Computed values

- hydroxylated α-Al2O3(1-102), with 4.1 terminal OH and 4.1 bridging OH per nm², surface Al atom (bonded to 5 O, and to F of the adsorbate; 1.6 Å below the adsorbate-free surface's top heavy atom) beside reacted HF (split into F (on Al) and H (on O)), coverage 0.82 per nm²: r2SCAN ΔSCF on r2SCAN+rVV10 geometries (remark: its lab check passed, but had no case like this; other products may be lower) Al 2p3/2 binding energy shift relative to the substrate peak 0.38 eV, Al 2p3/2 initial-state shift vs. the substrate line 0.06 eV, relaxation contribution to the Al 2p3/2 chemical shift with respect to the substrate peak 0.32 eV
- AlN(0001), with three F for every four top Al atoms, surface Al atom (bonded to 3 N and F; 1.8 Å below the adsorbate-free surface's top heavy atom; one of 2 alike) beside intact adsorbed EtOH, coverage 1.00 per nm²: r2SCAN ΔSCF on r2SCAN+rVV10 geometries (remark: its lab check passed, but had no case like this; the slab has an unscreened polarization field; the slab's own field lowers the top's lines by roughly 0.55 eV against the substrate's; a bond of the surface opens) Al 2p3/2 binding energy shift relative to the substrate peak 1.00 eV, Al 2p3/2 initial-state shift vs. the substrate line 0.73 eV